Calculated properties

optB88-vdW//r2SCAN+rVV10 run on non-crystalline Al2O3 with 7.2 surface OH groups per square nanometer, Mo(C6H6)2 adsorbed on a full inhibitor layer of (dimethylamino)trimethylsilane (bound by SiMe3(NMe2) + H* → SiC3H9* + C2H7N; 2.7 per nm²), 1.11 nm² cell (remark: not checked against measurements; a structure isn't fully relaxed; one patch of a glass that a learned potential made; the slab has a lower form) finished: adsorption energy of the intact molecule, negative when bound = -0.82 eV
rev-vdW-DF2//r2SCAN+rVV10 run on non-crystalline SiO2 with 4.1 surface OH groups per square nanometer, tetrakis(dimethylamido)hafnium adsorbed on a full inhibitor layer of tris(dimethylamino)(methyl)silane (bound by SiMe(NMe2)3 + H* → SiC5H15N2* + C2H7N; 1.4 per nm²), less one molecule per cell,, 1.45 nm² cell (remark: not checked against measurements; one patch of a glass that a learned potential made; the slab has a lower form) finished: adsorption energy of the intact molecule, negative when bound = -1.13 eV
r2SCAN+rVV10 run on TiN(111) terminated by a full O overlayer where the next N plane would sit, with one H per three O, bis(ethylcyclopentadienyl)ruthenium adsorbed, 0.93 nm² cell (remark: not checked against measurements; crowded by its periodic images) finished: adsorption energy of the intact molecule, negative when bound = -1.30 eV
rev-vdW-DF2//r2SCAN+rVV10 run on Ru(0001) + (2×2)-O_hcp at θ = 1/4, H2 adsorbed, 1.01 nm² cell (remark: not checked against measurements) finished: adsorption energy of the intact molecule, negative when bound = -0.54 eV
r2SCAN+rVV10 run on bare Mo(110), trimethylindium adsorbed on a full inhibitor layer of aniline (bound by aniline → C6H6N* + ½ H2; 2.6 per nm²), less one molecule per cell,, 1.54 nm² cell (remark: not checked against measurements) finished: adsorption energy of the intact molecule, negative when bound = -2.16 eV
optB88-vdW//r2SCAN+rVV10 run on clean tungsten (110) surface, HfI4 adsorbed on a full inhibitor layer of (dimethylamino)trimethylsilane (bound by SiMe3(NMe2) → SiC5H14N* + ½ H2; 2.0 per nm²), 1.48 nm² cell (remark: not checked against measurements; it binds more strongly between the inhibitors) finished: adsorption energy of the intact molecule, negative when bound = -0.63 eV
rev-vdW-DF2//r2SCAN+rVV10 run on non-crystalline HfO2 with 6.7 surface OH groups per square nanometer, HfCl4 adsorbed on a full inhibitor layer of butylphosphonic acid (bound by BuPO3H2 + OH* → PC4H10O3* + H2O; 3.3 per nm²), 1.19 nm² cell (remark: not checked against measurements; it binds more strongly between the inhibitors; one patch of a glass that a learned potential made) finished: adsorption energy of the intact molecule, negative when bound = -0.95 eV
r2SCAN+rVV10 run on amorphous Si3N4 with 4.3 NH2 and 4.3 NH per nm², MoCl5 adsorbed on a full inhibitor layer of pinacolborane (bound by HBpin + H* → BC6H12O2* + H2; 1.7 per nm²), 1.16 nm² cell (remark: not checked against measurements; one patch of a glass that a learned potential made; the slab has a lower form) finished: adsorption energy of the intact molecule, negative when bound = -0.92 eV
r2SCAN+rVV10 run on disordered RuO2 on Ru(0001) with an OH density of 3.8 nm⁻² (ruthenium native-oxide model), tricarbonyl(trimethylenemethane)ruthenium adsorbed on a full inhibitor layer of bis(dimethylamino)dimethylsilane (bound by SiMe2(NMe2)2 + H* → SiC4H12N* + C2H7N; 1.9 per nm²), less one molecule per cell,, 1.57 nm² cell (remark: not checked against measurements; one patch of a glass that a learned potential made) finished: adsorption energy of the intact molecule, negative when bound = -0.93 eV
HSE06-D3(BJ)//r2SCAN+rVV10 run on non-crystalline Ta2O5 with 4.7 surface OH groups per square nanometer, pyridine adsorbed, 1.27 nm² cell (remark: not checked against measurements; one patch of a glass that a learned potential made; the slab has a lower form) finished: adsorption energy of the intact molecule, negative when bound = -1.55 eV
optB88-vdW//r2SCAN+rVV10 run on H-terminated Si(110) (one H per top-layer Si atom), SiCl4 adsorbed, 1.25 nm² cell (remark: not checked against measurements) finished: adsorption energy of the intact molecule, negative when bound = -0.42 eV
rev-vdW-DF2//r2SCAN+rVV10 run on bare C54-TiSi2(001), MoCl5 adsorbed on a full inhibitor layer of trimethoxy(propyl)silane (bound by Si(nPr)(OMe)3 → SiC5H13O2* + CH3O*; 1.3 per nm²), less one molecule per cell,, 1.57 nm² cell (remark: not checked against measurements; the slab has a lower form) finished: adsorption energy of the intact molecule, negative when bound = -7.50 eV
optB88-vdW//r2SCAN+rVV10 run on clean copper (111) surface, tetrakis(dimethylamido)hafnium adsorbed on a full inhibitor layer of butyl(dimethylamino)dimethylsilane (bound by SiMe2(nBu)(NMe2) → SiC8H20N* + ½ H2; 1.3 per nm²), less one molecule per cell,, 1.48 nm² cell (remark: not checked against measurements) finished: adsorption energy of the intact molecule, negative when bound = -1.39 eV